Crystal	Symmetry	System	Functional	Remark	Result
wurtzite BP	-	bromine replacing phosphorus (BrP), 4.17% Br-doped	r²SCAN	doubtful: the cell's symmetry or starting geometry may have kept it from a lower structure	unit-cell edge length a 3.220 Å; length of lattice vector c 5.302 Å; ⟨dNN⟩ (dopant site, 4-fold coordination) 2.291 Å; change in average atomic volume 1.964 %
Ru₄TaTi₃(110) slab	P4/mmm, no. 123	d_slab = 10.9 Å	r²SCAN	-	work function 4.6 eV